Calculated properties

[SevenNet-l3i5+D3(BJ) (machine-learned potential)] HfSn4Se10 (P-3m1, trigonal), (0001) biaxial strain, ε = -1.5%: energy relative to the unstrained structure = 4.029 meV/atom, mean biaxial stress (tension positive) = -1.717 GPa